{"compound": "bare (111)-oriented copper surface", "system": "ordered monolayer of the phosphonic acid C6H7O3P (R-PO(OH)2 → RPO3H* + ½ H2, R = phenyl), coverage 4.55 molecules nm⁻², 2 per surface cell", "method": "r²SCAN+rVV10 on rev-vdW-DF2 geometries", "remark": "this kind of calculation missed its lab check; such changes were mostly too negative", "work function change upon coating [eV]": -1.25}
{"compound": "pristine m-HfO₂(1̄11)", "system": "ordered monolayer of the amine C8H19N (R-NH2 → RNH2*, R = octyl), coverage 2.29 molecules nm⁻², 1 per surface cell", "method": "optB88-vdW on rev-vdW-DF2 geometries", "remark": "this kind of calculation missed its lab check; such changes were mostly too negative", "work function shift relative to the uncoated surface, from the vacuum potential step in the absence of band bending [eV]": -1.51}